Calculated properties

CaPdGa (P21/c) by r²SCAN => DOS near E<sub>F</sub> (about ±0.4 eV) 0.383 states/eV per atom, polycrystalline shear modulus in the Voigt-Reuss-Hill approximation 28.50 GPa, Hill-averaged Young's modulus 73.97 GPa, Hill-averaged Poisson ratio 0.298, isotropic aggregate V<sub>P</sub> 4.137 km s⁻¹, transverse sound velocity v<sub>t</sub> of the polycrystalline aggregate 2.221 km s⁻¹